Simulation summary

When a neutral missing S atom (site 5 of 7) in W4S7Se [P3m1, trigonal] (periodic cell with 48 atoms) is calculated with PBE+D3(BJ), the average outward movement of the atoms coordinating the defect site is -0.046 Å and the largest atomic shift in the host crystal is 0.050 Å.
We ran DFT-PBE on a (11-20)-oriented film of hafnium (roughly 10 Å in thickness, outermost Hf sites occupied by Zr) and found that its ⟨d_NN⟩ is 3.053 Å, its height difference Δz between the highest and lowest atoms is 7.802 Å and its nearest-neighbor distance between a substituted site and the rest of the film is 3.026 Å.
When InGaAl6As8 [Imm2, orthorhombic] is calculated with DFT-PBE (remark: doubtful: it includes the strain energy of another functional's geometry), the mixing energy relative to GaAl3As4 and InAl3As4 in the Amm2 structure is 1.422 meV atom⁻¹.
When a (001)-oriented aluminum phosphate surface [P21, monoclinic] (9.0 Å thick film) is calculated with DFT-r2SCAN (remark: doubtful: it includes the strain energy of another functional's geometry), the surface formation energy is 1.0 J m⁻².
We ran PBE+D3(BJ) on a neutral Se-on-Te antisite in Hf2Se3Te [P3m1, trigonal] (periodic cell with 24 atoms) and found that its average outward movement of the atoms coordinating the defect site is -0.041 Å and its largest atomic shift in the host crystal is 0.041 Å.
We ran r2SCAN+SOC on YTh3P7Cl [Pm] (middle pair) and found that its average DOS within approximately ±0.4 eV of the Fermi level is 0.125 states/eV per atom.
We ran DFT-PBE on Mg substituting for Zn in ZnCd3O4 [P-43m] (1 in 4) and found that its substitution energy is -2.5 eV.
We ran DFT-HSE06 on a (010)-oriented TaNbP2 surface [Imm2, orthorhombic] (10.0 Å thick film) and found that its calculated E_g is 0.0 eV.